r2SCAN+rVV10 gives Ta(NtBu)(NEt2)3 adsorbed on bare rutile SnO2(110) (associative (non-dissociative) adsorption at 0.58 nm⁻²) (remark: the gap nearly closes, so it's sensitive to the cell and method) a shortest Ta(adsorbate)-O(surface) bond length of 2.11 Å, a maximum change in Ta–N bond length upon adsorption of 0.176 Å, a maximum change in C–H bond length upon adsorption of 0.087 Å and a maximum change in C–N bond length upon adsorption of -0.060 Å.